- hexagonal HfCrP (P-62m): GGA-PBEsol K<sub>0</sub> 216 GPa
- Zr2Co2Cu (P4/mbm): GGA-PBEsol K<sub>0</sub> 158 GPa
- trigonal Ru<sub>2</sub>Co<sub>4</sub>Cu (P3m1): GGA-PBEsol K<sub>0</sub> 244 GPa
- tetragonal Zr<sub>5</sub>TiTa<sub>2</sub>N<sub>2</sub> (I4/mmm): SevenNet-l3i5 (machine-learned potential) K<sub>0</sub> 134 GPa
- tetragonal Ni<sub>5</sub>Au<sub>4</sub> (I4/mmm): MACE-MPA-0 (machine-learned potential) K<sub>0</sub> 152 GPa
- tetragonal K<sub>4</sub>Mg<sub>4</sub>As<sub>2</sub>BiSb (I4mm): PET-OMat-S (machine-learned potential) K<sub>0</sub> 23 GPa
- tetragonal In<sub>4</sub>SnTe<sub>5</sub> (I4/mmm): GGA-PBEsol K<sub>0</sub> 48 GPa
- tetragonal AuInTe<sub>2</sub> (I-42m): GGA-PBEsol K<sub>0</sub> 19 GPa
- tetragonal Cs<sub>2</sub>OsO<sub>4</sub> (I-42m): r²SCAN K<sub>0</sub> 15 GPa
- hexagonal Fe<sub>3</sub>Al<sub>2</sub>Si (P6<sub>3</sub>/mmc): GGA-PBEsol K<sub>0</sub> 189 GPa
- orthorhombic InAlS<sub>3</sub> (Cmc2<sub>1</sub>): MACE-MPA-0+D3(BJ) (machine-learned potential) K<sub>0</sub> 51 GPa
- tetragonal Fe<sub>2</sub>Co<sub>3</sub>Pt<sub>5</sub> (P4/mmm): GGA-PBEsol K<sub>0</sub> 243 GPa
- orthorhombic YSc<sub>2</sub>GaO (Cmcm): GGA-PBEsol K<sub>0</sub> 96 GPa
- monoclinic In<sub>2</sub>AlGaO<sub>6</sub> (Cm): MACE-MPA-0+D3(BJ) (machine-learned potential) K<sub>0</sub> 76 GPa
- tetragonal TiMoCo<sub>6</sub>Al<sub>4</sub> (I4/mmm): PET-OMat-S (machine-learned potential) K<sub>0</sub> 183 GPa
- cubic Sr<sub>3</sub>Pt<sub>4</sub>Zn<sub>4</sub> (I-43m): SevenNet-0 (machine-learned potential) K<sub>0</sub> 73 GPa